DFT results

formula  space group  case  observed  theory  remark  work function φ [eV]
LaRuZn(10-10) surface  P-62m, #189  12.0 Å thick layer  -  MS-B86bl  -  2.63
ordered Sr0.5Ca0.5F(11-20) surface  R-3m, #166  12.3 Å thick layer  -  PBEsol  -  2.37
SrCo2Ga2(100) surface  P4/nmm, #129  4.2 Å thick layer  -  HISS  doubtful  2.69
Mn(010) surface  Cmcm, #63  13.7 Å thick layer  Mn (I-43m): work function = 4.15 eV  PBEsol  -  4.75
Rh4Ni3Ge(100) surface  I4/mmm, #139  5.7 Å thick layer  -  HSE03  doubtful  4.79
VCr(010) surface  Cmmm, #65  6.2 Å thick layer  -  r²SCAN+rVV10  -  5.06
Zr2TiTe6  C2/m  sheet, 1 layer  -  LDA  -  5.10
Zr3GeO  Cmcm  (100) surface, 5.3 Å film  -  HSE06  -  3.27